Simulation summary

DFT-r2SCAN gives ordered Ti0.0625Zr0.9375 in Pm-3m, #221 a density of states N(E) averaged over approximately EF ± 0.4 eV of 1.828 states/eV per atom.
rev-vdW-DF2 predicts that C10H4Cl5NO2S in P-1, #2 (remark: doubtful) has an effective mass of electrons of 5.52 mₑ.
DFT (LDA) gives ScGe2BiS5 in R3m a density of states N(E) averaged over approximately EF ± 0.2 eV of 0.257 states/eV per atom.
DFT-PBEsol predicts that Sr3LaRuZnO8 in Amm2 (+1.6% biaxial strain in the (100) plane) has a magnetic moment per atom of 0.21 μB/atom.